First-principles data

crystal	space group	case	method	result
Y-Ti-Al compound YTi₂Al₄	#139	(100) surface plane, film thickness 3.4 Å	BLYP	density of states within about 0.2 eV of the Fermi energy 1.538 states/eV per atom
HfGe2	Cmcm	(110) surface, 11.0 Å film	HSE06	E_vac − E_F 3.3 eV